[rev-vdW-DF2//r2SCAN+rVV10] Si(100)-(2×1):H with one H per dimer atom, reaction Ru(chd)(CO)3 → Ru(chd)(CO)2* + CO (Ru(chd)(CO)3 = tricarbonyl(1,3-cyclohexadiene)ruthenium), 1.18 nm² cell (remark: not checked against measurements): ΔE_rxn (separated reactants → adsorbed products) = 0.36 eV, reaction energy to the fully separated products, referenced to the separated reactants = 0.51 eV, desorption energy of the gaseous by-product = 0.15 eV
[DFT-HSE06] interstitial H near the interface of pseudomorphic Al0.25Ga0.75N on GaN(0001), 2.7 Å into the GaN from interface 1, the Ga face, (0001), of GaN against Al0.25Ga0.75N, bonded to 1 N at charge +1, bonded to 3 Ga at charge -1 (remark: one site in one model; its depth differs with its charge): total spin magnetic moment (q = +1) = 0.00 μ_B, closest-neighbor bond length of the H atom, to N, charge state +1 = 1.005 Å, IAO partial charge on H (charge state +1) = 0.24 e
[PBE0-D3(BJ)//ωB97X-D3(BJ)] gas-phase dissociative electron attachment e⁻ + AlMe2Et → AlMeEt⁻ + CH3 (remark: not checked against measurements): thermodynamic energy threshold E_thr at 0 K = 2.54 eV
[DFT-r2SCAN] bcc Ta, substitutional zinc dopant (remark: the same calculation in PBEsol missed its lab check): V_rel = -3.4 Å3, formation energy sensitivity to equibiaxial tensile strain in the (110) plane, ∂E_form/∂ε = 41 meV/%, strain derivative of the defect formation energy under uniaxial tension along [100] = 11 meV/%
[B2GP-PLYP-D3(BJ)//ωB97X-D3(BJ)] gaseous InCl2(PH3), name: dichloro(phosphine)indium (remark: not checked against measurements): vertical ionization potential = 8.09 eV, IP_ad = 6.96 eV, vertical electron affinity EA_v = 2.11 eV, adiabatic electron affinity (EA_a) = 3.03 eV, anion vertical detachment energy = 3.71 eV
[DFT-PBEsol] Cu adatom on the Al/Cu-terminated (100) surface of C2/m CuAl, ideal cut, lowest-energy termination, cell with β = 125° (remark: the same calculation in r2SCAN missed its lab check on pure metals' adatoms; a lower path may exist; a lower form of the defect may exist; this ideal face wouldn't be stable in equilibrium): diffusion barrier Em perpendicular to [0-10] = 1.24 eV, effective diffusion barrier across [0-10], formation energy plus migration barrier, stoichiometric crystal at 300 °C = 2.05 eV
[harmonic transition-state theory on RPBE//rev-vdW-DF2] the reaction OH* → H* + O* on Ni(111): log10 k_fwd (s⁻¹) at 200 °C = 3.9, log10 k_fwd (s⁻¹) at 300 °C = 5.5, log10 k_fwd (s⁻¹) at 400 °C = 6.7, log10 of the reverse reaction rate per site in s⁻¹ at unit coverages and 300 °C = 3.5
[harmonic transition-state theory on optB88-vdW//rev-vdW-DF2] elementary step H2* + Cl* → HCl* + H* on Al3Ti(110) with Al termination (remark: the same calculation in rev-vdW-DF2 missed its lab check on barriers; DFT didn't follow the whole path): log10(kf/s⁻¹) at 200 °C, per site at unit coverages = -4.1, log10(kf/s⁻¹) at 300 °C, per site at unit coverages = -1.8, log10(kf/s⁻¹) at 400 °C, per site at unit coverages = -0.1, log10 of the reverse reaction rate per site in s⁻¹ at unit coverages and 300 °C = 10.3
[ωB97M-V/SMD//B3LYP-D4] third intermediate in the aqueous cleavage of the Ge-O bond of Ge(OH)3-OH by HF with H3O⁺, 3 further explicit waters, etchant at 1 mol/L, its parts already together, associative path; at this point: adduct: Wiberg bond index of the Ge–O bond to the leaving group = 0.41, IAO charge on the central Ge atom = 1.79 e, IAO atomic charge on the departing O atom = -0.69 e, Wiberg bond index of the newly formed Ge–F bond = 0.52
[LAK on r2SCAN geometries] low-density a-InGaZnO4 model with ρ = 4.75 g·cm⁻³, O atom (bonded to 1 In and 2 Ga; 3.48 Å from the defect) at an O vacancy (charge 0; the missing O was bonded to 1 In and 1 Ga; nearest metals In at 1.6 Å, Ga at 1.6 Å, In at 3.2 Å, Zn at 3.6 Å and Ga at 3.8 Å) (remark: such values missed their lab check; a learned potential made the glass): ¹⁷O C_Q = 5.15 MHz
[LAK on r2SCAN geometries] amorphous In-Ga-Zn oxide (In:Ga:Zn = 3:1:2), O atom (bonded to 2 In and 1 Ga at 1.83 to 2.11 Å), defect-free, quenched sample 2 (remark: such values missed their lab check; a learned potential made the glass): ¹⁷O C_Q = -4.42 MHz
[LAK] ZrPd (space group Cmcm), r2SCAN structure, axes a < c < b (remark: the lattice has imaginary phonons at 295 K in one or more functionals): ballistic-limit conductance per cross-sectional area, current crossing the (001) plane = 0.354 ×10¹⁵ S/m², ballistic-limit conductance per cross-sectional area, current crossing the (100) plane = 0.455 ×10¹⁵ S/m², ballistic-limit conductance per cross-sectional area, current crossing the (010) plane = 0.412 ×10¹⁵ S/m², ballistic-limit conductance per cross-sectional area, current crossing the (110) plane = 0.453 ×10¹⁵ S/m², ballistic-limit conductance per cross-sectional area, current crossing the (101) plane = 0.452 ×10¹⁵ S/m², ballistic-limit conductance per cross-sectional area, current crossing the (011) plane = 0.365 ×10¹⁵ S/m²
[scalar-relativistic r2SCAN] single gas-phase pair of neutral He and Ru atoms, lowest electronic state found, relative to the separate atoms (remark: not checked against measurements): pair interaction energy at an interatomic distance of 1.3 Å = 3.643 eV, pair interaction energy at an interatomic distance of 1.4 Å = 2.394 eV, pair interaction energy at an interatomic distance of 1.5 Å = 1.707 eV, pair interaction energy at an interatomic distance of 1.6 Å = 1.354 eV, pair interaction energy at an interatomic distance of 1.8 Å = 0.781 eV, pair interaction energy at an interatomic distance of 2 Å = 0.453 eV
[r2SCAN+rVV10] bare Ru(0001) slab, Cl atom (bonded to Ta, and to 2 Ru of the surface; one of 2 alike) of intact adsorbed TaCl5, coverage 0.99 per nm²: Cl–Ta bond length = 2.60 Å, shortest adsorbate–surface Cl–Ru distance = 2.51 Å, largest Cl(adsorbate)–Ru(surface) bond distance = 2.58 Å, z coordinate relative to the highest non-hydrogen atom of the slab without adsorbate = 2.2 Å
[LAK on r2SCAN geometries] amorphous InGaO_x (In/Ga = 3/1), In atom (bonded to 6 O at 2.06 to 2.30 Å), defect-free, quenched sample 2 (remark: such values missed their lab check, which had only other elements; a learned potential made the glass): ¹¹⁵In quadrupolar coupling constant C_Q = 202 MHz
[ωB97X-D3(BJ)] intermediate complex in the ligand exchange NiCl2 + AlH3 → NiHCl + AlH2Cl in the gas phase, triplet, with both the old and the new bonds: entropy minus the summed entropies of the isolated reactants, all at 1 bar and 298 K = -131.0 J/(mol K), Ni–Al distance for the extra bond between the two reactants = 2.31 Å, MBO(Ni–Al) for the additional bond between reactants 1 and 2 = 0.50, Ni–H distance for the extra bond between the two reactants = 1.72 Å, MBO(Ni–H) for the additional bond between reactants 1 and 2 = 0.41, Σq_Hirshfeld (atoms of reactant 1) = -0.14 e